Simulation summary

Hf1 Sb6 Y5 (C2/m)
functional: r2SCAN+rVV10
unscreened Drude plasma frequency ħω_p: 3.09 eV
lowest bare plasma energy over all polarisations: 2.99 eV
lowest-energy plasmon: 15.27 eV
solar absorptance at zero transmittance: 60 %
visible transmittance T_vis at a film thickness of 10 nm: 31 %
hyperbolic spectral bandwidth Δ(ħω): 0.00 eV

Cu1 Ga1 Ni2 (P4/mmm)
functional: DFT-r2SCAN
unscreened Drude plasma frequency ħω_p: 4.18 eV
lowest bare plasma energy over all polarisations: 3.57 eV
lowest-energy plasmon: 16.98 eV
plasmonic FOM (−Re ε/Im ε) at 633 nm: 0.45
solar absorptance at zero transmittance: 36 %
visible transmittance T_vis at a film thickness of 10 nm: 28 %

B2 Nb1 Ni2 (Cmc21)
functional: DFT-r2SCAN
unscreened Drude plasma frequency ħω_p: 3.30 eV
lowest bare plasma energy over all polarisations: 2.55 eV
lowest-energy plasmon: 21.82 eV
solar absorptance at zero transmittance: 42 %
visible transmittance T_vis at a film thickness of 10 nm: 23 %
hyperbolic spectral bandwidth Δ(ħω): 0.00 eV

Nb2 Pt1 Sn1 (P4/mmm)
functional: DFT-r2SCAN
unscreened Drude plasma frequency ħω_p: 5.03 eV
lowest bare plasma energy over all polarisations: 3.58 eV
lowest-energy plasmon: 20.43 eV
plasmonic FOM (−Re ε/Im ε) at 633 nm: 0.22
solar absorptance at zero transmittance: 38 %
visible transmittance T_vis at a film thickness of 10 nm: 27 %